Calculated properties

We ran PBEsol on the monoclinic ZrMnSrN₃(010) surface (P2₁/m) (9.9 Å film) (remark: doubtful) and found that its valence band maximum below the vacuum level is 3.23 eV.
We ran PBEsol on the cubic Li₂S(110) surface (4.0 Å film) and found that its valence band maximum below the vacuum level is 5.23 eV.
When the triclinic CuY₃O₆(110) surface (P1̄) (8.6 Å film) is calculated with HISS, the valence band maximum below the vacuum level is 7.04 eV.
We ran r²SCAN+D3(BJ) on a 2D sheet of monoclinic SnZrS₄ (P2₁/m) (1 layer) and found that its valence band maximum below the vacuum level is 6.97 eV.